With LDA, we obtain for Ca6SnO8 [Fm-3m] an electron band mass of 0.43 m₀.